Calculations on an O atom (neighbours Ga at 1.80 Å (which has 2 O), Ga at 1.86 Å (4 O), Zn at 2.04 Å (4 O); 3.03 Å from the defect) at an O vacancy holding one H (charge 0; as H on metal; the missing O was bonded to 2 Ga and 1 Zn; nearest metals Ga at 2.1 Å, Ga at 2.5 Å, Zn at 2.7 Å, Ga at 3.4 Å and In at 3.4 Å) in reduced-density amorphous InGaZnO4 (ρ = 5.24 g cm⁻³) with HSE06 on r²SCAN geometries (remark: a learned potential made the glass; this form is never the stable one in HSE06) yield a net s spin on the atom (in its PAW sphere) of 0.007 electrons and a net p spin on the atom (in its PAW sphere) of 0.077 electrons.